- Y2PdAu3Ga4 (P-4m2): PET-OMat-S (machine-learned potential) polycrystalline shear modulus in the Voigt-Reuss-Hill approximation 23.36 GPa, VRH-averaged elastic modulus E 64.73 GPa, elastic modulus C11 108.0 GPa, elastic modulus C12 80.47 GPa, elastic modulus C13 87.54 GPa, elastic modulus C33 132.1 GPa
- Hf2RuPdP2 (Ama2): MACE-MPA-0 (machine-learned potential) polycrystalline shear modulus in the Voigt-Reuss-Hill approximation 26.31 GPa, VRH-averaged elastic modulus E 74.68 GPa, highest Γ-point phonon frequency of the simulation cell 273.6 cm-1, energy relative to the I-42d ordering 3.002 meV/atom, isotropic Poisson ratio (VRH) 0.419, polycrystalline longitudinal sound velocity 4.396 km/s
- pyrite-type RuSe2: rev-vdW-DF2 polycrystalline shear modulus in the Voigt-Reuss-Hill approximation 95.85 GPa, VRH-averaged elastic modulus E 236.1 GPa, elastic modulus C11 319.3 GPa, elastic modulus C12 60.05 GPa, elastic modulus C44 78.19 GPa
- Mg2Y2Pt3 (R-3m): PET-OMat-S (machine-learned potential) polycrystalline shear modulus in the Voigt-Reuss-Hill approximation 24.86 GPa, VRH-averaged elastic modulus E 68.02 GPa, elastic modulus C11 129.7 GPa, elastic modulus C12 83.21 GPa, elastic modulus C13 56.88 GPa, elastic modulus C33 125.1 GPa